First-principles data

| Formula | System | Functional | Shortest interfacial C–Rh bond, adsorbate C to surface Rh [Å] | Shortest interfacial O–Rh bond, adsorbate O to surface Rh [Å] | Longest carbon-hydrogen bond length in the adsorbate [Å] | Longest C-C bond length in the adsorbate [Å] | C–O bond length in the adsorbate [Å] |
|---|---|---|---|---|---|---|---|
| CH2CHCH2O on the (111) surface of rhodium precovered with 5.7 CO species per nm² | cell cross-section 1.57 nm^2 | rev-vdW-DF2 | 2.20 | 2.08 | 1.10 | 1.51 | 1.45 |